InGaZnO4 with an amorphous structure, Zn atom (bonded to 4 O; 3.89 Å from the defect) at an O vacancy (charge 0; the missing O was bonded to 1 In and 3 Zn; nearest metals Zn at 1.6 Å, Zn at 1.8 Å, In at 1.9 Å, Zn at 2.5 Å and Ga at 3.3 Å) | DFT (r2SCAN) (remark: not checked against measurements; a learned potential made the glass; with the core hole its sign may differ) | initial-state Zn 1s binding-energy shift (relative to its element's mean in the defect-free film) 0.12 eV | initial-state Zn 1s binding-energy shift (relative to the same atom without the defect) 0.05 eV